When Na2CdPbO4 in I-42m is calculated with PBEsol+D3(BJ), the calculated band gap is 0.9 eV.
When Rb3AsSe4 in I-43m is calculated with vdW-DF2, the cell volume per atom is 38 Å3/atom.
We ran DFT-PBEsol on Ba2SeH2 in I4/mmm and found that its Debye characteristic temperature from elastic data is 222.2 K.
When Ti2CuAg3 in P-6m2 ((11-20) in-plane biaxial strain of +1.5%, no out-of-plane cell relaxation) is calculated with TM, the calculated band gap is 0.0 eV.
When ordered Hf0.5Ti0.5Nb4 in Cmmm (+3% biaxial strain parallel to (010)) is calculated with OFR2, the electronic density of states near the Fermi level (within about 0.2 eV) is 1.477 states/eV per atom and the half-trace of the in-plane stress tensor (compression negative) is 2.611 GPa.
We ran DFT (r2SCAN) on LaMg in Imma and found that its ρ is 4.396 g/cm3, its mean nearest-neighbor separation is 3.221 Å, its lattice parameter a is 3.881 Å, its unit-cell edge length b is 5.667 Å, its lattice parameter c is 11.21 Å and its mean bond length between the Mg site and its 2 nearest neighbours is 2.990 Å.
We ran PET-OMat-S+D3(BJ) (machine-learned potential) on ordered In0.4Al0.6N in I-4m2 (remark: without LO-TO splitting) and found that its ω_max(Γ) is 744 1/cm.
We ran PET-OMAD-S (machine-learned potential) on Ti10CdIn in C2/m (uniaxial [100] strain of -3%) (remark: doubtful: it relaxed to a cell whose proportions differ from the given one's by over 8%) and found that its strain energy is 1.518 meV per atom and its σ (uniaxial, tension positive) is -1.093 GPa.